Calculated properties

## wurtzite AlN doped with 4.17% Gd on the cation sites, fully relaxed Al$_{46}$Gd$_{2}$N$_{48}$ supercell, one special quasi-random structure
DFT (PBEsol) results
remark: the same calculation in r2SCAN+rVV10 missed its lab check
electromechanical coupling kt²: 8.0 %